CaSiO$_{3}$-walstromite, Sb atom occupying a Si lattice site (site 1 of 3), 1-in-6 replacement / r2SCAN+rVV10 / energy of substitution: 6.88 eV
rock-salt PuAs / DFT-HSE06 / calculated energy band gap: 0.00 eV
TaPt$_{5}$ (No. 12), (110) face, t$_{film}$ = 14.1 Å / r2SCAN+SOC / WF: 5.34 eV
Hf$_{2}$Nb$_{2}$CN$_{2}$ (No. 44) / HSE03 / calculated energy band gap: 0.00 eV
Ti4Ta4W3 (C2/m), (110) surface, 8.9 Å film / DFT-PBEsol / WF: 4.40 eV
CdIn2GeN4 (I-42m), neutral Ar interstitial, 32-atom cell / DFT-r2SCAN / largest displacement of a host atom: 1.196 angstrom
La3ZnAlS7 (P6_3, no. 173), lanthanum-site lutetium (Lu(La)), 1 of 12 replaced / DFT-r2SCAN / calculated largest gap near E$_{F}$: 2.795 eV / calculated energy gap between occupied and unoccupied states: 2.795 eV
La$_{3}$Se$_{2}$S (No. 164), neutral Se self-interstitial, vs. pure elements, 24 atoms/cell / vdW-DF3-opt2 (remark: doubtful: it includes the strain energy of another functional's geometry) / formation energy E$_{f}$: 0.25 eV
NbPd2 (Immm), (010) surface, 7.8 Å film / DFT-HSE06 / density of electronic states g(E) within roughly 0.2 eV on either side of the Fermi level: 0.597 states/eV per atom
Ga$_{3}$Al$_{4}$As$_{7}$ (No. 119), In atom occupying a Ga lattice site (site 1 of 2), 1-in-6 replacement / DFT-HSE06 / calculated largest gap near E$_{F}$: 1.911 eV / calculated energy gap between occupied and unoccupied states: 1.911 eV
Al$_{2}$Te$_{3}$ (No. 109) / DFT-HSE06 / cell length a: 7.740 angstrom / cell length c: 11.99 angstrom
YSc$_{2}$N (No. 166), neutral Y vacancy, vs. pure elements, 36 atoms/cell / DFT-PBEsol / formation energy E$_{f}$: 1.04 eV
TiVRuSi$_{2}$ (No. 26) / WC (remark: doubtful: it includes the strain energy of another functional's geometry) / formation energy referenced to the P4/mbm phases of Ti$_{2}$RuSi$_{2}$ and V$_{2}$RuSi$_{2}$: 11.37 meV atom⁻¹
Cu2PtC6N8H6 (P-3m1), neutral H vacancy, 69-atom cell, from the pure elements / HSE06+D3(BJ) (remark: doubtful: it includes the strain energy of another functional's geometry) / formation energy E$_{f}$: 2.14 eV
GaAl$_{5}$As$_{4}$Sb$_{2}$ (No. 3), neutral Ga self-interstitial, 24-atom supercell / DFT-HSE06 / calculated largest gap near E$_{F}$: 0.616 eV / calculated energy gap between occupied and unoccupied states: 0.000 eV
VOF (No. 92), (100) face, t$_{film}$ = 9.2 Å / HISS / ionization potential: 7.80 eV
In$_{2}$AlPAs$_{2}$ (No. 119), neutral antisite As on the P sublattice, vs. pure elements, 30 atoms/cell / PET-OMAD-S (machine-learned potential) / formation energy E$_{f}$: 0.04 eV
LaB$_{2}$C (No. 166) / DFT-PBEsol / ΔH$_{f}$: -0.46 eV atom⁻¹
La$_{2}$PtAs (No. 63), (001) face, t$_{film}$ = 8.7 Å / DFT-r2SCAN / WF: 2.93 eV
Nb$_{4}$W$_{3}$Mo$_{4}$ (No. 12) / DFT-PBEsol / K$_{0}$: 256 GPa
Sr3PSb (Pmmn) / DFT-HSE06 / directionally averaged hole effective mass (harmonic mean): 0.802 mₑ
ThCo2P2 (P4/nmm), As substituting for P (4-fold site), 1 in 12 / DFT-r2SCAN / density of electronic states g(E) within roughly 0.4 eV on either side of the Fermi level: 0.355 states/eV per atom / spin polarization near the Fermi level: 5.29 % / total magnetization of the cell: 4.095 μ_B / largest on-site spin moment: 0.944 μ_B
Hf2CSe (R3m), (11-20) surface, 8.4 Å film / DFT-r2SCAN / density of electronic states g(E) within roughly 0.2 eV on either side of the Fermi level: 0.287 states/eV per atom
Ag$_{3}$Al$_{5}$ (No. 8) / PET-OMat-S (machine-learned potential) / K$_{0}$: 83 GPa
MgAs3P (Pc) / GW (G₀W₀@r2SCAN) / optical transition energy (median): 4.582 eV
Ta4WRu, (110) film, about 9 Å thick, with Fe for the outermost Ru / DFT-HSE06 / calculated energy band gap: 0.00 eV
La2Ni3Si2 (C2/m), (001) surface, 17.8 Å film / DFT-r2SCAN / surface energy per unit area: 1.42 J/m^2
Fe$_{4}$Co$_{3}$, (001)-oriented film, roughly 10 Å in thickness, a {100} face of the cubic parent, outermost iron substituted with manganese / DFT-HSE06 / net magnetic moment μ: 2.72 μB per atom
AlSiP$_{3}$ (No. 62), (001) face, t$_{film}$ = 9.1 Å / DFT (LDA) / electron affinity (EA): 5.10 eV
YZn2Ga (P63/mmc) / PET-OMat-S (machine-learned potential) (remark: without LO-TO splitting) / maximum zone-center phonon frequency (no LO-TO splitting): 186 cm-1
Ag$_{2}$SnFCl$_{5}$ (No. 107) / PET-MAD-S 1.6 (machine-learned potential) / frequency of the highest optical mode at Γ in the computed cell: 579.1 cm-1
Rb$_{2}$CdCl$_{2}$Br$_{2}$ (No. 139), (100) face, t$_{film}$ = 10.4 Å / DFT-HSE06 / electron affinity (EA): 2.74 eV